Simulation summary

tetragonal BaTiO3 (100)/orthorhombic PdSe2 (001) junction | r2SCAN+rVV10 with HSE06 band edges | VBM of BaTiO3 relative to PdSe2: -1.90 eV
cubic MgS (100)/spinel MgSc2S4 (110) junction | r2SCAN+rVV10 with HSE06 band edges | VBM of MgS relative to MgSc2S4: 0.0236 eV | CBM of MgS relative to MgSc2S4: 1.25 eV
orthorhombic PtF4 (100)/trigonal HfS2 (0001) junction | r2SCAN+rVV10 with HSE06 band edges | VBM of PtF4 relative to HfS2: -2.02 eV | CBM of PtF4 relative to HfS2: -0.561 eV
cubic AgBr (110)/tetragonal CuInS2 (110) junction | r2SCAN+rVV10 with HSE06 band edges | VBM of AgBr relative to CuInS2: -0.560 eV | CBM of AgBr relative to CuInS2: 0.196 eV
Fm-3m LuN(100) on P3221 SiO2(01-11) | r2SCAN+rVV10 with HSE06 band edges | VBM of LuN relative to SiO2: 3.80 eV | CBM of LuN relative to SiO2: -3.00 eV
R-3m B(01-12) on P-3m1 CaZn2As2(0001) | r2SCAN+rVV10 with HSE06 band edges | VBM of B relative to CaZn2As2: 0.108 eV | CBM of B relative to CaZn2As2: 0.947 eV
orthorhombic InGaN2 (010) [wurtzite (10-10)]/cubic Ho2O3 (100) junction | r2SCAN+rVV10 with HSE06 band edges (remark: 4f levels left out) | VBM of InGaN2 relative to Ho2O3: 0.935 eV | CBM of InGaN2 relative to Ho2O3: -3.01 eV
hexagonal MoS2 (0001)/tetragonal SnO (001) junction | r2SCAN+rVV10 with HSE06 band edges | VBM of MoS2 relative to SnO: -1.01 eV | CBM of MoS2 relative to SnO: 0.189 eV
scheelite CaWO4 (001)/fluorite CaF2 (110) junction, fit 3 | r2SCAN+rVV10 with HSE06 band edges | VBM of CaWO4 relative to CaF2: 1.71 eV | CBM of CaWO4 relative to CaF2: -2.20 eV
monoclinic SrGa4O7 (100)/tetragonal CdAs2 (110) junction | r2SCAN+rVV10 with HSE06 band edges | VBM of SrGa4O7 relative to CdAs2: -2.61 eV | CBM of SrGa4O7 relative to CdAs2: 0.858 eV
P63/mmc GaSe(0001) on R-3c Ba3W2O9(11-23) | r2SCAN+rVV10 with HSE06 band edges | VBM of GaSe relative to Ba3W2O9: 1.96 eV | CBM of GaSe relative to Ba3W2O9: -1.17 eV
tetragonal Cu2ZnGeSe4 (001)/monoclinic HfSe3 (001) junction | r2SCAN+rVV10 with HSE06 band edges | VBM of Cu2ZnGeSe4 relative to HfSe3: 0.319 eV | CBM of Cu2ZnGeSe4 relative to HfSe3: 0.288 eV
R-3m Sb2Te3(0001) on I41/a CaZnF4(001) | r2SCAN+rVV10 with HSE06 band edges | VBM of Sb2Te3 relative to CaZnF4: 5.46 eV | CBM of Sb2Te3 relative to CaZnF4: -2.15 eV
cubic Cu3TaS4 (110)/fluorite ThO2 (110) junction | r2SCAN+rVV10 with HSE06 band edges | VBM of Cu3TaS4 relative to ThO2: 1.47 eV | CBM of Cu3TaS4 relative to ThO2: -1.71 eV
chalcopyrite MgGeP2 (001)/cation-ordered rock-salt Li3NbO4 (100) junction | r2SCAN+rVV10 with HSE06 band edges | VBM of MgGeP2 relative to Li3NbO4: 3.34 eV | CBM of MgGeP2 relative to Li3NbO4: -0.0570 eV
I41/amd TiO2(112) on C2/m As2Te3(001) | r2SCAN+rVV10 with HSE06 band edges | VBM of TiO2 relative to As2Te3: -3.32 eV | CBM of TiO2 relative to As2Te3: -0.395 eV
cubic CdS (110)/TiO2 (110) [P42/mnm] junction | r2SCAN+rVV10 with HSE06 band edges | VBM of CdS relative to TiO2: 1.96 eV | CBM of CdS relative to TiO2: 0.693 eV
orthorhombic TaVO5 (010)/cubic Si (111) junction, fit 2 | r2SCAN+rVV10 with HSE06 band edges | VBM of TaVO5 relative to Si: -3.13 eV | CBM of TaVO5 relative to Si: -0.749 eV
orthorhombic InPO4 (010)/apatite Ca5P3O12F (11-20) junction | r2SCAN+rVV10 with HSE06 band edges | VBM of InPO4 relative to Ca5P3O12F: -0.688 eV | CBM of InPO4 relative to Ca5P3O12F: -3.70 eV
Fm-3m CaTe(100) on Fm-3m CeO2(111) | r2SCAN+rVV10 with HSE06 band edges | VBM of CaTe relative to CeO2: 2.77 eV | CBM of CaTe relative to CeO2: 1.31 eV
orthorhombic Ge2ON2 (010)/rhombohedral Al2O3 (01-12) junction | r2SCAN+rVV10 with HSE06 band edges | VBM of Ge2ON2 relative to Al2O3: 1.02 eV | CBM of Ge2ON2 relative to Al2O3: -2.72 eV
Fm-3m Li2Se(110) on Pm-3m BaSnO3(110) | r2SCAN+rVV10 with HSE06 band edges | VBM of Li2Se relative to BaSnO3: 2.64 eV | CBM of Li2Se relative to BaSnO3: 3.73 eV
cubic CdF2 (111)/cubic Xe (111) junction | r2SCAN+rVV10 with HSE06 band edges | VBM of CdF2 relative to Xe: -1.55 eV | CBM of CdF2 relative to Xe: -3.30 eV
orthorhombic BaCl2 (100)/tetragonal SnO2 (110) junction, fit 3 | r2SCAN+rVV10 with HSE06 band edges | VBM of BaCl2 relative to SnO2: 0.112 eV | CBM of BaCl2 relative to SnO2: 3.51 eV